Calculated properties

[GGA-PBE] Pt4GeSi3 in No. 160: N(E) within ~0.2 eV of EF = 0.241 states/eV per atom